formula & space group & system & method & remark & result \\
\hline
monoclinic Ti2TaSi3 & P2/m, #10 & Vac_Ta[0], 36 atoms per supercell, pure elements as reference & r²SCAN & - & defect formation enthalpy ΔHf 1.70 eV \\
TaVW4 & P4/mmm & neutral W vacancy (next to 4 Ta, 1 V and 9 W), 24-atom cell & MVS & - & density of states within about 0.4 eV of the Fermi energy 0.614 states/eV per atom \\
orthorhombic GaIn6PAs6 & Imm2, #44 & Mg_In (site 4 of 6), site fraction 1/12 & LDA & doubtful & total spin moment ms of the cell 0.000 μ_B; largest local magnetic moment (spin contribution) 0.000 μ_B \\
cubic AuCo4Nb & F-43m, #216 & H_i[0], 24-atom host supercell & HSE06 & doubtful: the run may have ended in a false, metastable or unconverged electronic or spin state & density of states within about 0.4 eV of the Fermi energy 0.307 states/eV per atom; spin polarisation near the Fermi level -8.52 %; total spin moment ms of the cell 24.94 μ_B; largest local magnetic moment (spin contribution) 2.064 μ_B \\
orthorhombic ordered Ga0.5Al0.5P0.25Sb0.5As0.25 & Pmm2, #25 & - & GGA-PBEsol & - & formation energy -0.22 eV/atom \\
magnesium metasilicate ilmenite & - & Pd_Mg, site fraction 1/8 & HSE06 & - & calculated highest occupied to lowest unoccupied eigenvalue gap 3.473 eV; total spin moment ms of the cell 2 μ_B; largest local magnetic moment (spin contribution) 1.397 μ_B \\
TiPt5 & P2/m & - & EAM (force field) & - & mean atomic volume 15.3 Å3/atom \\
monoclinic ordered PbS0.75Se0.25(010) & P2_1/m, #11 & film 6.3 angstroms in thickness & HISS+SOC & - & calculated electronic band gap 1.14 eV \\
tetragonal Cu2AuRh & P4/mmm, #123 & - & r²SCAN & - & density of states within about 0.4 eV of the Fermi energy 0.909 states/eV per atom \\
BaCaLa2Rh & P4/mmm & neutral O interstitial, 30-atom cell, from the pure elements & OFR2 & doubtful: it includes the strain energy of another functional's geometry & defect formation enthalpy ΔHf -5.38 eV \\
orthorhombic ordered Hg0.25Zn0.75Te & Pmn2_1, #31 & Ga_Hg, site fraction 1/4 & r²SCAN & doubtful: the k-mesh, or the interpolation on it, may be too coarse & avg. dopant–NN distance (4 neighbors) 2.781 Å \\
tetragonal FeMnSi2 & P4/mmm, #123 & - & r2SCAN+rVV10 & - & density of states within about 0.4 eV of the Fermi energy 0.693 states/eV per atom \\